At the r2SCAN+rVV10 level, a free-standing brookite TiO2 nanosheet with (100) faces and 5 cation layers (Miller indices referred to a 9.2 × 5.4 × 5.1 Å cell, clean surface) (remark: not checked against measurements) shows a surface stress along the 5.12 Å cell edge (tensile positive) of -3.74 N/m, a transverse surface stress (90° to the 5.12 Å cell axis, tensile > 0) of -1.20 N/m and an absolute shear surface stress along the 5.12 Å lattice vector of 0.00 N/m.